Calculated properties

α-CsPbBr₃, uniaxial strain ε = +0.8% along [111] by r2SCAN => a-axis lattice constant 5.947 Å, ρ_calc 4.578 g cm⁻³, mean distance to the closest neighbouring atom 3.217 Å, minimum distance from Pb to its nearest neighbors 2.974 Å, longest center-to-vertex distance in the Pb coordination polyhedron 2.974 Å, mean ε_trans -0.316 % [experiment: unstrained CsPbBr3 (cubic perovskite, Pm-3m): a = 5.874 Å; unstrained CsPbBr3 (orthorhombic, Pnma): density = 4.86 g/cm³]
Ni4Cd3Si3 in Pm, +1.6% biaxial strain in the (100) plane by PBEsol => a-axis lattice constant 5.379 Å, b 3.948 Å, lattice parameter c 6.927 Å, ρ_calc 7.409 g cm⁻³, mean distance to the closest neighbouring atom 2.405 Å, minimum distance from Cd to its nearest neighbors 2.595 Å
InGa₂AlO₆ in No. 8, at 3 gigapascals by PBE => a-axis lattice constant 12.30 Å, b 3.111 Å, lattice parameter c 6.082 Å, ρ_calc 5.549 g cm⁻³, mean distance to the closest neighbouring atom 1.889 Å, minimum distance from O to its nearest neighbors 1.832 Å
Ga₆AlAs₇ in No. 160, uniaxial strain ε = +3% along [1-100] by PBEsol => a-axis lattice constant 4.089 Å, lattice parameter c 68.28 Å, ρ_calc 4.981 g cm⁻³, mean distance to the closest neighbouring atom 2.455 Å, minimum distance from Al to its nearest neighbors 2.461 Å, longest center-to-vertex distance in the Al coordination polyhedron 2.484 Å